First-principles data

r²SCAN gives SnGeSi4N8 [Pm] (-1% uniaxial strain parallel to [100]) a maximum distance from Sn to its first-shell neighbors of 2.018 Å.
r2SCAN+rVV10 predicts that ZnSnSCl2 [Cmcm] (-0.8% uniaxial strain parallel to [001]) has a maximum distance from Sn to its first-shell neighbors of 2.835 Å and a mean lateral strain ε_lat of 0.307 %.
r²SCAN predicts that SnGe5SeTe5 [Cm] (-1.5% uniaxial strain along [001]) has a maximum distance from Sn to its first-shell neighbors of 3.379 Å and a mean lateral strain ε_lat of 0.635 %.
r²SCAN predicts that Cu5Au5Sn2 [P2] (P = 7.5 GPa) has a maximum distance from Sn to its first-shell neighbors of 2.916 Å and a ΔV/V of -4.862 %.
r²SCAN predicts that SnGeSeTe [Pmmm] (P = 4 GPa) has a maximum distance from Sn to its first-shell neighbors of 2.943 Å and a ΔV/V of -6.306 %.
GGA-PBEsol predicts that Fe5Sn2Si [Cmmm] (+1.5% uniaxial strain parallel to [010]) (remark: not the ground state) has a maximum distance from Sn to its first-shell neighbors of 3.097 Å and a mean lateral strain ε_lat of -0.602 %.
r2SCAN+rVV10 predicts that tin(II) oxalate [C2/c] ((001)-plane biaxial strain: -0.5%) has a maximum distance from Sn to its first-shell neighbors of 2.381 Å and an ε_⊥ (normal to the (001) plane) of 0.322 %.
r2SCAN+D3(BJ) predicts that Hf2Ti2SnS10 [C2/m] (at 6 GPa) has a maximum distance from Sn to its first-shell neighbors of 2.549 Å and a ΔV/V of -10.87 %.
r²SCAN gives PbMgSn3Se2Te3 [Amm2] a maximum distance from Sn to its first-shell neighbors of 3.560 Å.
r²SCAN gives Sn4SSeTe2 [Cmmm] a maximum distance from Sn to its first-shell neighbors of 3.216 Å.
r²SCAN predicts that CuSn2Te3 [Immm] (+1.2% uniaxial strain parallel to [100]) has a maximum distance from Sn to its first-shell neighbors of 3.131 Å and a mean lateral strain ε_lat of -0.386 %.
r2SCAN+rVV10 gives SnMoSe4 [Cm] (P = 8 GPa) a maximum distance from Sn to its first-shell neighbors of 2.738 Å and a ΔV/V of -12.35 %.